Crystal & Space group & Case & Theory & Surface energy [J/m^2] \\
\hline
PdSnSe2 (palladium tin selenide) & R-3m & (11-20)-oriented surface, 3.9 Å film & r2SCAN+SOC & 0.29 \\
MoPt intermetallic & P4/mmm & (101)-oriented surface, 4.5 Å film & BEEF-vdW & 2.08 \\